DFT results

We ran r²SCAN on intermetallic DyAl (No. 57) and found that its volume is 23.1 Å³ per atom.